First-principles data

DFT-r2SCAN run on VRu2HfN4 [P3m1], on the lattice of VRu2MoN4 finished: mean nearest-neighbour (NN) spacing = 2.036 Å, Hf-site bond length averaged over the 6 nearest neighbours = 2.257 Å
TPSSh run on silver dicyanamide [Cmcm], -1% uniaxial strain along [001] finished: computed smallest valence-to-conduction band gap at the same k-point = 4.146 eV
DFT-PBEsol run on TaHf₇ [I4/mmm] (remark: without LO-TO splitting) finished: highest optical phonon frequency at Γ = 138 cm⁻¹
DFT-HSE06 run on Ti2Mo8AlNi [P-1], at 6 GPa finished: density of states within about 0.4 eV of the Fermi energy = 0.665 states/eV per atom
WC run on Zr4AlSiC2 [P-6m2] finished: formation energy per atom = -0.80 eV atom⁻¹
PET-OMat-S (machine-learned potential) run on HfTiLiCuSn₄ [Pmm2] finished: formation energy per atom = -0.22 eV atom⁻¹
PET-OMat-S (machine-learned potential) run on CoRh₆Ag [P4/mmm] (remark: not the ground state) finished: G_VRH = 91.28 GPa, Hill-averaged Young's modulus = 236.8 GPa, highest Γ-point phonon frequency of the simulation cell = 229.0 cm⁻¹, ν (Hill average) = 0.297, polycrystalline longitudinal sound velocity = 5.247 km/s, transverse elastic wave velocity in the polycrystal = 2.819 km/s
DFT-PBEsol run on ordered Cd₀.₂Zn₀.₈S₀.₄Se₀.₆ [I4̄m2] finished: bulk elastic modulus = 67 GPa
MACE-MPA-0 (machine-learned potential) run on Ta₃Ti₄ [I4/mmm] (remark: doubtful: it relaxed to a cell whose proportions differ from the given one's by over 8%) finished: lowest zone-centre optic mode frequency (negative when imaginary) = 40.21 cm⁻¹
DFT-r2SCAN run on CrPd₄Au₃ [I4/mmm], spins ferromagnetic finished: total magnetic moment per atom = 0.46 μB per atom
DFT-r2SCAN run on NiAs-type BaO [P63/mmc] finished: computed energy band gap = 2.90 eV; vs observed: BaO (rocksalt, Fm-3m): band gap 4.0 eV
DFT-r2SCAN run on Pd₂Ag₃ [R3̄m] finished: mean atomic volume = 16.2 Å3/atom
DFT (LDA) run on In₂Al₅P₃As₄ [R3m] finished: computed smallest valence-to-conduction band gap at the same k-point = 0.996 eV
DFT-HSE06 run on ordered Ga₀.₂₅Al₀.₇₅Sb₀.₂₅As₀.₇₅ [P3m1] finished: mean atomic volume = 24.4 Å3/atom
r²SCAN+rVV10 run on VSn₂Pt₂S₁₀ [P3̄m1] finished: maximum local spin moment = 1.316 μB
DFT-r2SCAN run on ReMoTe4, sheet finished: mean nearest-neighbour (NN) spacing = 2.691 Å, out-of-plane distance between the outermost atoms = 4.004 Å, lattice constant a = 3.450 Å, unit-cell edge length b = 6.361 Å, Re-site bond length averaged over the 8 nearest neighbours = 2.778 Å